Calculated properties

- HBr adsorbed on bare Si(111), with adatoms and rest atoms (2×2), coverage 0.65 per nm², intact: r2SCAN+rVV10 (remark: at best metastable, as a reacted form is lower in r2SCAN+rVV10) shortest H-Si bond length between adsorbate and surface 1.84 angstrom, largest change in Br-H bond length on adsorption 0.210 angstrom